Computed values

LDA predicts that RbO3 [P21] has a mean density of states in a window of roughly ±0.2 eV centred on EF of 0.784 states/eV per atom.